DFT results

We ran r2SCAN ΔSCF on a Zn atom (neighbours O at 1.85, 1.86 and 1.90 Å; nearest metal Ga at 3.10 Å; 2.3 Å from the defect) at an O vacancy (charge +2; the missing O was bonded to 2 Ga and 1 Zn; nearest metals Zn at 2.3 Å, Ga at 2.5 Å, Ga at 2.7 Å, In at 3.3 Å and Ga at 3.8 Å) in low-density amorphous InGaZnO4 (5.24 g/cm³) (remark: not checked against measurements; a learned potential made the glass; includes a lasting rearrangement of the glass; without the cell's charged background, about 0.2 eV higher per unit of positive charge) and found that its core-level Zn 2p binding-energy shift (relative to its element's mean in the defect-free film) is 0.51 eV.